DFT results

crystal; space group; system; functional; remark; result
RuCp2 adsorbed on bare GaAs(110); -; undissociated, 0.74 molecules/nm²; rev-vdW-DF2//r2SCAN+rVV10; the same calculation in r2SCAN+rVV10 missed its lab check; adsorption energy (negative if bound) -0.54 eV
alpha-quartz O2Si; -; Si vacancy (VSi), spin magnetic moments of 0 and 1 μB in charge states -2 and -3, respectively; HISS; "a lower electronic state was found; an unsure charge correction; one vibration describes it poorly; from an extrapolated curve; such values missed their lab check"; Huang Rhys factor (charge -3, from the geometry of charge -2) 240
*SiH(CH3)3 → *Si(CH3)3 + *H over W(110); -; -; optB88-vdW//rev-vdW-DF2; "the same calculation in rev-vdW-DF2 missed its lab check; it probably has a faster way to split; no saddle was found on the path; a reactant or product has no intact minimum"; energy of the proposed path's top relative to the gas-phase reactant -0.96 eV
EI fragmentation Ru(CO)(PH3) + e⁻ → [PH3]⁺ + Ru(CO) + 2e⁻ (gas phase); -; -; B2GP-PLYP-D3(BJ)//ωB97X-D3(BJ); "not checked against measurements; a ground state's spin is unsure"; thermochemical threshold energy at 0 K 11.06 eV
the gas-phase dissociative electron attachment e⁻ + Te(OMe)2 → Te(OMe)⁻ + OCH3; -; -; ωB97M-V//ωB97X-D3(BJ); not checked against measurements; thermochemical threshold energy at 0 K 0.42 eV
Ga2O3 in the amorphous state; -; "Ga atom (neighbours O at 1.86, 1.87, 1.92, 1.92 and 2.23 Å; nearest metal Ga at 2.99 Å; 4.56 Å from the defect) at an O vacancy (charge +1; the missing O was bonded to 3 Ga; nearest metals Ga at 1.9 Å, Ga at 2.2 Å, Ga at 2.3 Å, Ga at 3.3 Å and Ga at 3.4 Å)"; HSE06 on r2SCAN geometries; "not checked against measurements; a learned potential made the glass; this method's Ga and In couplings were 30 to 70% too small in two measured radicals; the isotropic part lacks core polarization; this form is never the stable one in HSE06"; "isotropic ⁶⁹Ga hyperfine coupling 20.6 MHz; principal ⁶⁹Ga hyperfine value (smallest in size) 19.7 MHz; principal ⁶⁹Ga hyperfine value (middle in size) 20.3 MHz; principal ⁶⁹Ga hyperfine value (largest in size) 21.8 MHz"
reaction MoH2Cp2* → MoH2(Cp)* + (Cp)* on Mo(110) precovered with 4.6 NH per nm²; -; lateral cell area: 1.75 nm²; RPBE//rev-vdW-DF2; "the clean surface was searched harder than the layer; the clean surface's value is doubtful"; energy of the transition state less that on the clean surface, both relative to the gas 0.79 eV
CaZn2Ge2; I4/mmm; r2SCAN structure; r2SCAN meta-GGA; -; "product ρλ of resistivity and mean free path (constant mean free path, along a) 22.5 ×10⁻¹⁶ Ω m²; product ρλ of resistivity and mean free path (constant mean free path, along c) 27.2 ×10⁻¹⁶ Ω m²; product ρλ of resistivity and mean free path (constant mean free path, from the conductivity's mean over directions) 23.9 ×10⁻¹⁶ Ω m²"
a single Ir adatom on Ir(111) with Zn in a quarter of its top layer; -; -; r2SCAN+rVV10; the added element's arrangement is assumed; energy change on exchange with a surface atom -2.068 eV
rutile cell of 8 TiO2 formula units with 1 Ti replaced with Al and 1 H inserted interstitially; -; (110) film with in-plane lattice fixed to RuO2, most favorable arrangement found, P1 symmetry, a ≤ b in the ideal rutile frame, one domain, fixed-cell response at 0 K; r2SCAN+rVV10 with PBEsol's Born charges and ε∞; "this method missed its lab check; the cell is polar, so this may be a frozen ferroelectric's response; undoped rutile TiO2 comes out much too soft"; "permittivity between fields of ±1 MV/cm (normal to the film) 151; polarization induced by 1 MV/cm (normal to the film, in the stiffer sense) 11.04 μC/cm²; energy density stored at 1 MV/cm (normal to the film, in the stiffer sense) 4.93 J/cm³"
otherwise H-covered Si(110); -; reaction SiH4(g) → SiH3* + H* (dissociative adsorption) at two bonded surface atoms (bare Si and bare Si), 1.25 nm² cell; HSE06-D3(BJ)//r2SCAN+rVV10 with a ωB97M-V cluster correction; r2SCAN+rVV10 missed its lab check on barriers; "activation barrier (from the adsorbed state) 0.48 eV; transition-state energy (relative to the separated reactants) 0.08 eV; reverse barrier 2.43 eV; overall barrier (largest rise from any state to a later one) 0.48 eV"
Ag substitutional at the Sn site of freestanding single-layer 1T-SnS2; -; -; rev-vdW-DF2; not checked against measurements; formation energy when neutral (from fcc Ag and α-Sn) 2.56 eV